Simulation summary

Q: What does DFT (PBE) give for the As_C defect (site 2 of 3) in Ge5C3 (space group Cm) (16.7% As doping)?
A: The DOS within ~0.4 eV of EF is 0.195 states/eV per atom.

Task: estimate the DFT (r2SCAN) result for Mo3Ir (space group Pm-3n).
Answer: DOS within ~0.4 eV of EF 1.073 states/eV per atom

Task: estimate the vdW-DF-cx result for CoAu3Cu2Sn6 (space group P-3m1).
Answer: DOS within ~0.4 eV of EF 0.446 states/eV per atom

Task: estimate the r²SCAN+rVV10 result for Ca2FeO3Cl (space group P4/nmm) (remark: doubtful).
Answer: DOS within ~0.4 eV of EF 0.130 states/eV per atom and spin polarization around the Fermi energy -49.04 %

Task: estimate the DFT (PBEsol) result for a neutral As vacancy (site 2 of 2) in TiP-type ZrAs (space group P63/mmc) (32-atom cell).
Answer: DOS within ~0.4 eV of EF 0.402 states/eV per atom

Q: What does DFT (PBE) give for Ga substituting for Co in CoNiGeSi (space group Pmn21) (25% Ga)?
A: The DOS within ~0.4 eV of EF is 0.355 states/eV per atom.

Task: estimate the DFT (PBE) result for the V_Au^{0} defect (next to 10 Au and 2 Ga) in Au5Ga (space group R32) (24-atom host supercell).
Answer: DOS within ~0.4 eV of EF 0.331 states/eV per atom

Task: estimate the DFT (PBE) result for the Br_S defect in Hf2S (space group P6_3/mmc) (substitution level 1/8).
Answer: DOS within ~0.4 eV of EF 0.501 states/eV per atom